First-principles data

According to r²SCAN, MgIn2GeP4 in Pmn21 has a net magnetic moment of 0.00 μB/atom.
According to HSE06+D3, chalcopyrite lithium aluminum ditelluride has a net magnetic moment of 0.00 μB/atom.
According to HSE06, monoclinic Ta2TeO8 in #14 has a net magnetic moment of 0.00 μB/atom.
At the r2SCAN+rVV10 level, rhombohedral Sn3Bi4Te4 in #166 shows a net magnetic moment of 0.00 μB/atom.
According to r²SCAN, orthorhombic SiO2 (silicon(IV) oxide) in #72 has a net magnetic moment of 0.00 μB/atom.
At the r2SCAN+rVV10 level, Pd3P4S2 in Pbca shows a net magnetic moment of 0.00 μB/atom.
At the r²SCAN level, hexagonal Sn3Zn6Nd2 in #189 (remark: 4f moments left out) shows a net magnetic moment of 0.00 μB/atom.
At the r²SCAN level, orthorhombic LaSrC4 in #74 shows a net magnetic moment of 0.00 μB/atom.
At the r²SCAN level, monoclinic ULi5S5 in #12 shows a net magnetic moment of 0.00 μB/atom.
According to r2SCAN+D4, orthorhombic ThPo2Te3 in #63 has a net magnetic moment of 0.00 μB/atom.
According to r²SCAN, orthorhombic AlCaB3O7 in #67 has a net magnetic moment of 0.00 μB/atom.
According to r2SCAN+U, triclinic Ti5Mn6Ge7O30 in #2 has a net magnetic moment of 0.00 μB/atom.
According to r²SCAN, tetragonal MgAs2 in #98 has a net magnetic moment of 0.00 μB/atom.
According to r2SCAN+rVV10, rhombohedral AcCsS2 in #166 has a net magnetic moment of 0.00 μB/atom.
At the r2SCAN+rVV10 level, rhombohedral BiNaSe2 in #166 shows a net magnetic moment of 0.00 μB/atom.
According to r2SCAN+U, In3MoF6 in Fm-3m has a net magnetic moment of 0.00 μB/atom.
At the PBEsol level, tetragonal Al2Co4FeSc in #141 shows a net magnetic moment of 0.62 μB/atom.
According to PBEsol, tetragonal Tc2MoSi in #123 has a net magnetic moment of 0.00 μB/atom.
According to PBEsol, CrAl4 in Im-3m has a net magnetic moment of 0.00 μB/atom.
At the r²SCAN level, cubic AuLuGe in #216 shows a net magnetic moment of 0.00 μB/atom.
At the r2SCAN+rVV10 level, orthorhombic Bi2PbBa2 in #71 shows a net magnetic moment of 0.00 μB/atom.
According to r²SCAN, rhombohedral Ta2Li2TeO9 in #161 has a net magnetic moment of 0.00 μB/atom.
According to r²SCAN, CaTm5MgS8 in Cmc21 (remark: 4f moments left out) has a net magnetic moment of 0.00 μB/atom.
At the r²SCAN level, rhombohedral CuFe5V3Ge in #160 (remark: the magnetic order is undecided) shows a net magnetic moment of 0.75 μB/atom.
According to HSE06, orthorhombic BeB2CN4 in #59 has a net magnetic moment of 0.00 μB/atom.
At the r²SCAN level, hexagonal Tc (technetium) in #194 shows a net magnetic moment of 0.00 μB/atom.
According to HSE06+D3, rhombohedral Bi2BaLi2Na2 in #166 has a net magnetic moment of 0.00 μB/atom.
According to r²SCAN, rhombohedral NbAg2SbO6 in #148 has a net magnetic moment of 0.00 μB/atom.
At the r²SCAN level, tetragonal TiGeTe in #129 shows a net magnetic moment of 0.00 μB/atom.
At the r2SCANh level, orthorhombic Ba2GeSb2P2 in #24 shows a net magnetic moment of 0.00 μB/atom.
At the r2SCAN+U level, monoclinic Pt3Cu2O8 in #12 shows a net magnetic moment of 0.00 μB/atom.
At the r²SCAN level, monoclinic GeAsPo3 in #11 shows a net magnetic moment of 0.00 μB/atom.